The Cu-S complex formed by replacing two Ru atoms with one Cu and one S in hexagonal ruthenium (Ru) (P63/mmc) (cell with 96 lattice sites, actual separation 2.86 Å, nominal site separation 2.71 Å, 3 mutual host neighbours) was studied in r2SCAN, where its shortest S-Ru distance equals 2.34 Å and its displacement of S off the lattice site equals 0.49 Å.